Ir(CH2CHCH2)* → Ir(CH2CHCH)* + H* elementary reaction on Si-terminated IrSi ((011) facet, axes b < a < c) with an Si precoverage of 15.3 per nm², surface cell area 1.57 nm²
functional: r2SCAN+rVV10//rev-vdW-DF2
remark: the same calculation in rev-vdW-DF2 missed its lab check on clean surfaces' barriers; the surface itself rearranges; the layer is metastable; it binds differently on the clean surface
change in transition-state energy from the clean surface, with both energies relative to the gas: -1.09 eV